Calculated properties

| formula | symmetry | method | result |
|---|---|---|---|
| CuMgP | P4/nmm, no. 129 | DFT (r2SCAN) | minimum copper–phosphorus bond distance d_min 2.44 angstrom; minimum magnesium–phosphorus bond distance d_min 2.58 angstrom |
| K2NaIn3Cl6 | C2/m | r2SCAN+rVV10 | minimum sodium–chlorine bond distance d_min 2.63 angstrom; minimum indium–chlorine bond distance d_min 2.98 angstrom; minimum potassium–chlorine bond distance d_min 3.01 angstrom |